First-principles data

compound & system & theory & remark & result \\
\hline
InSb (space group F-43m) doped with 2.3×10²⁰ cm⁻³ Ge occupying 1.56% of the In sublattice & periodically arranged neutral impurities, cell dimensions from r2SCAN+rVV10 for the undoped crystal, no spin-orbit interaction & LAK on r2SCAN geometries & not checked against measurements; its carriers are neither clearly free nor bound & band velocity relative to the undoped band's (corrected for the array's band folding, conduction band, at the level that one electron per dopant would reach) 0.98; spectral weight kept by the unfolded band (conduction band, at the level that one electron per dopant would reach) 90 %; share of the band on Ge (conduction band, at the level that one electron per dopant would reach) 1.7 %; share of the band on the replaced atom before doping (conduction band, at the level that one electron per dopant would reach) 0.8 % \\
CdTe (space group F-43m) doped with 9.0×10²⁰ cm⁻³ As occupying 6.25% of the Te sublattice & periodically arranged neutral impurities, cell dimensions from r2SCAN+rVV10 for the undoped crystal, no spin-orbit interaction & HSE06 on r2SCAN geometries & not checked against measurements & band velocity relative to the undoped band's (corrected for the array's band folding, at the Fermi surface) 1.02; spectral weight kept by the unfolded band (at the Fermi surface) 82 %; share of the band on As (at the Fermi surface) 10 %; share of the band on the replaced atom before doping (at the Fermi surface) 5.3 % \\
hexagonal AlN (P63mc) with Ge substituting for 6.25% of the Al atoms (3.0×10²¹ cm⁻³) & neutral dopants arranged periodically, fixed undoped r2SCAN cell, without spin-orbit interaction & LAK on r2SCAN geometries & not checked against measurements; its carriers are neither clearly free nor bound & band velocity relative to the undoped band's (corrected for the array's band folding, conduction band, at the level that one electron per dopant would reach) 1.01; spectral weight kept by the unfolded band (conduction band, at the level that one electron per dopant would reach) 79 %; share of the band on Ge (conduction band, at the level that one electron per dopant would reach) 28 %; share of the band on the replaced atom before doping (conduction band, at the level that one electron per dopant would reach) 5.7 % \\
AlAs (F-43m) with S on 1.56% of the As sites (3.4×10²⁰ cm⁻³) & periodic array of neutral dopants, at the undoped r2SCAN lattice, no spin-orbit coupling & HSE06 on r2SCAN geometries & not checked against measurements & band velocity relative to the undoped band's (corrected for the array's band folding, at the Fermi surface) 1.01; spectral weight kept by the unfolded band (at the Fermi surface) 96 %; share of the band on S (at the Fermi surface) 2.3 %; share of the band on the replaced atom before doping (at the Fermi surface) 0.6 % \\
vanadium-doped germanium (Fd-3m) with a substitutional dopant concentration of 3.4×10²⁰ cm⁻³ (0.781 at.%) & periodic charge-neutral doping, pristine r2SCAN lattice constants, SOC not included, using the L-valley conduction band edge & TASK on r2SCAN geometries & not checked against measurements & band velocity relative to the undoped band's (corrected for the array's band folding, at the Fermi surface) 0.86; spectral weight kept by the unfolded band (at the Fermi surface) 89 %; share of the band on V (at the Fermi surface) 5.9 %; share of the band on the replaced atom before doping (at the Fermi surface) 0.8 % \\
H-substituted rutile GeO$_2$ (P42/mnm) ([H] = 7.5×10²⁰ cm⁻³, 1.04% of O sites) & neutral dopants arranged periodically, fixed undoped r2SCAN cell, without spin-orbit interaction & r2SCAN & not checked against measurements & band velocity relative to the undoped band's (corrected for the array's band folding, at the Fermi surface) 0.71; spectral weight kept by the unfolded band (at the Fermi surface) 71 %; share of the band on H (at the Fermi surface) 0.5 %; share of the band on the replaced atom before doping (at the Fermi surface) 0.5 % \\
ZnTe (space group F-43m) doped with 5.6×10²⁰ cm⁻³ Br occupying 3.12% of the Te sublattice & periodically arranged neutral impurities, cell dimensions from r2SCAN+rVV10 for the undoped crystal, no spin-orbit interaction & HSE06 on r2SCAN geometries & not checked against measurements & band velocity relative to the undoped band's (corrected for the array's band folding, at the Fermi surface) 0.98; spectral weight kept by the unfolded band (at the Fermi surface) 94 %; share of the band on Br (at the Fermi surface) 3.4 %; share of the band on the replaced atom before doping (at the Fermi surface) 1.4 % \\
InP (space group F-43m) doped with 6.1×10²⁰ cm⁻³ Ga occupying 3.12% of the In sublattice & periodically arranged neutral impurities, cell dimensions from r2SCAN+rVV10 for the undoped crystal, no spin-orbit interaction & HSE06 on r2SCAN geometries & not checked against measurements & band velocity relative to the undoped band's (corrected for the array's band folding, conduction band, at the level that one electron per dopant would reach) 1; spectral weight kept by the unfolded band (conduction band, at the level that one electron per dopant would reach) 99 %; share of the band on Ga (conduction band, at the level that one electron per dopant would reach) 2.1 %; share of the band on the replaced atom before doping (conduction band, at the level that one electron per dopant would reach) 1.8 % \\
2H-MoS2 (P63/mmc) with Re on 4.17% of the Mo sites (7.7×10²⁰ cm⁻³) & bulk layered crystal, periodic array of neutral dopants, at the undoped r2SCAN+rVV10 lattice, no spin-orbit coupling & LAK on r2SCAN+rVV10 geometries & not checked against measurements & band velocity relative to the undoped band's (corrected for the array's band folding, at the Fermi surface) 1.01; spectral weight kept by the unfolded band (at the Fermi surface) 90 %; share of the band on Re (at the Fermi surface) 3.0 %; share of the band on the replaced atom before doping (at the Fermi surface) 2.9 % \\
hexagonal AlN (P63mc) with P substituting for 2.78% of the N atoms (1.3×10²¹ cm⁻³) & neutral dopants arranged periodically, fixed undoped r2SCAN cell, without spin-orbit interaction & r2SCAN & not checked against measurements & band velocity relative to the undoped band's (corrected for the array's band folding, conduction band, at the level that one electron per dopant would reach) 0.97; spectral weight kept by the unfolded band (conduction band, at the level that one electron per dopant would reach) 83 %; share of the band on P (conduction band, at the level that one electron per dopant would reach) 2.1 %; share of the band on the replaced atom before doping (conduction band, at the level that one electron per dopant would reach) 1.0 % \\
cubic SrTiO$_3$ (Pm-3m) with Si at 6.25% of the Ti positions and a dopant density of 1.0 × 10²¹ /cm³ & neutral dopants arranged periodically, fixed undoped r2SCAN cell, without spin-orbit interaction & TASK on r2SCAN geometries & not checked against measurements & band velocity relative to the undoped band's (corrected for the array's band folding, conduction band, at the level that one electron per dopant would reach) 0.98; spectral weight kept by the unfolded band (conduction band, at the level that one electron per dopant would reach) 80 %; share of the band on Si (conduction band, at the level that one electron per dopant would reach) 0.1 %; share of the band on the replaced atom before doping (conduction band, at the level that one electron per dopant would reach) 6.1 % \\
α-Ga2O3 (R-3c) with Hf on 6.25% of the Ga sites (2.6×10²¹ cm⁻³) & periodic array of neutral dopants, at the undoped r2SCAN lattice, no spin-orbit coupling & HSE06 on r2SCAN geometries & not checked against measurements & band velocity relative to the undoped band's (corrected for the array's band folding, at the Fermi surface) 0.98; spectral weight kept by the unfolded band (at the Fermi surface) 91 %; share of the band on Hf (at the Fermi surface) 4.5 %; share of the band on the replaced atom before doping (at the Fermi surface) 3.2 % \\
InAlP$_2$:Ge (P-4m2, [Ge] = 6.8×10²⁰ cm⁻³, 6.25% of In sites) & non-SOC calculation, ordered alloy host at its undoped r2SCAN lattice constants, periodic neutral impurity array & LAK on r2SCAN geometries & not checked against measurements & band velocity relative to the undoped band's (corrected for the array's band folding, conduction band, at the level that one electron per dopant would reach) 1.09; spectral weight kept by the unfolded band (conduction band, at the level that one electron per dopant would reach) 78 %; share of the band on Ge (conduction band, at the level that one electron per dopant would reach) 5.6 %; share of the band on the replaced atom before doping (conduction band, at the level that one electron per dopant would reach) 2.6 % \\
GaAlAs2 (P-4m2) with Cd on 12.5% of the Al sites (1.4×10²¹ cm⁻³) & ordered alloy, periodic array of neutral dopants, at the undoped r2SCAN lattice, no spin-orbit coupling & HSE06 on r2SCAN geometries & not checked against measurements; the mass is rough, as the band is strongly mixed & band velocity relative to the undoped band's (corrected for the array's band folding, at the Fermi surface) 0.97 \\
O-doped 3C-SiC (F-43m) with 6.25% of the Si sites substituted (3.0×10²¹ cm⁻³) & ordered neutral dopants, lattice constants fixed at pristine r2SCAN values, dopant site symmetry mm2, SOC neglected & HSE06 on r2SCAN geometries & not checked against measurements & band velocity relative to the undoped band's (corrected for the array's band folding, conduction band, at the level that one electron per dopant would reach) 0.87; spectral weight kept by the unfolded band (conduction band, at the level that one electron per dopant would reach) 70 %; share of the band on O (conduction band, at the level that one electron per dopant would reach) 7.0 %; share of the band on the replaced atom before doping (conduction band, at the level that one electron per dopant would reach) 4.7 % \\
R3m γ-InSe with 6.25% Cd_In (Cd concentration 1.1×10²¹ cm⁻³) & bulk layered, fixed cell of the undoped crystal (r2SCAN+rVV10), periodic neutral dopants, lower-half site (along z) with 3 Se and 1 In nearest neighbors, 3m site, SOC excluded & r2SCAN on r2SCAN+rVV10 geometries & not checked against measurements; another form is close in energy, and other methods may prefer it; the mass is rough, as the band is strongly mixed & band velocity relative to the undoped band's (corrected for the array's band folding, at the Fermi surface) 0.96 \\